intermetallic NiAl₂ (#225) | LDA | average DOS within approximately ±0.2 eV of the Fermi level: 0.419 states/eV per atom | mean carrier speed at the Fermi energy: 9.097 10⁵ m/s